amorphous Ge5Si20Se75 (at.%) by HSE06 (remark: a learned potential made the glass) -> calculated E_g excluding tail states 2.58 eV
amorphous Ge10As26Sb23Te21.3Se19.7 (at.%) by HSE06 (remark: a learned potential made the glass) -> calculated E_g excluding tail states 1.49 eV
amorphous Si18As7Se40.5S34.5 (at.%) by HSE06 (remark: a learned potential made the glass) -> calculated E_g excluding tail states 2.86 eV
amorphous Ga9Ge38Te19.6Se33.4 (at.%) by r2SCAN+D3 (remark: a learned potential made the glass) -> calculated E_g excluding tail states 1.25 eV
amorphous As41Ge18Te34.4S6.6 by HSE06 (remark: a learned potential made the glass) -> calculated E_g excluding tail states 1.47 eV
amorphous Ge18As13Te56.6Se12.4 by r2SCAN+D3 (remark: a learned potential made the glass) -> calculated E_g excluding tail states 1.02 eV
amorphous Ge32Si11S38.2Te18.8 by HSE06 (remark: a learned potential made the glass) -> calculated E_g excluding tail states 1.97 eV
amorphous Ge24Te76 (at.%) by HSE06 (remark: a learned potential made the glass) -> calculated E_g excluding tail states 1.26 eV
amorphous Ge37As20Se43 (at.%) by HSE06 (remark: a learned potential made the glass) -> calculated E_g excluding tail states 1.76 eV
amorphous As41Ge18Se41 by HSE06 (remark: a learned potential made the glass) -> calculated E_g excluding tail states 1.98 eV
amorphous Si11As18Te58.2Se12.8 (at.%) by HSE06 (remark: a learned potential made the glass) -> calculated E_g excluding tail states 1.49 eV
amorphous Ge22Se42.9S35.1 (at.%) by HSE06 (remark: a learned potential made the glass) -> calculated E_g excluding tail states 2.71 eV